First-principles data

1. hexagonal vanadium monoselenide (VSe) (P6_3/mmc): DFT-r2SCAN hole mass (in the ab plane) 2.3 m_e, hole mass (along c) 4.1 m_e
2. tetragonal Rb3Cd2Cl7 (I4/mmm): r²SCAN+rVV10 hole mass (in the ab plane) 1.3 m_e, hole mass (along c) 30 m_e
3. TlNpO4 (C2/c): DFT-r2SCAN hole mass (along b) 1.9 m_e, hole mass (at 11° from the normal to the bc plane) 2.5 m_e, hole mass (at 11° from c) 10 m_e
4. Na2SrThO4 (P2/m): DFT-r2SCAN hole mass (along [10−1]) 1.9 m_e, hole mass (at 3° from [101]) 5.4 m_e, hole mass (along b) 5.7 m_e
5. Mg2TeSe (P4/mmm): DFT-r2SCAN hole mass (in the ab plane) 0.64 m_e, hole mass (along c) 0.80 m_e
6. monoclinic RhBrCl2 (C2/m): r²SCAN+rVV10 hole mass (at 16° from [10−1]) 1.1 m_e, hole mass (along b) 1.8 m_e, hole mass (at 15° from [101]) 3.0 m_e
7. rhombohedral Na6Pb3P4S16 (R3m): DFT-r2SCAN hole mass (in the ab plane) 3.5 m_e, hole mass (along c) 0.84 m_e
8. CsAgCu2I4 (I222): r²SCAN+rVV10 hole mass (along b) 1.4 m_e, hole mass (along c) 2.2 m_e, hole mass (along a) 4.0 m_e